Q: What does r²SCAN give for LaIrZn in P6̄m2 (+0.8% axial strain in the [11̄00] direction)?
A: The ⟨ε⊥⟩ is -0.398 %.

Task: estimate the r2SCAN+rVV10 result for Bi₄SeTe₅ in R3̄m (-0.8% axial strain in the [11̄00] direction).
Answer: ⟨ε⊥⟩ 0.276 %

Q: What does HSE06 give for chalcopyrite copper gallium telluride (-1.5% axial strain in the [110] direction)?
A: The ⟨ε⊥⟩ is 0.400 %.

Task: estimate the r²SCAN result for YScAlN₃ in P3m1 (+2.4% axial strain in the [11̄00] direction).
Answer: ⟨ε⊥⟩ -0.601 %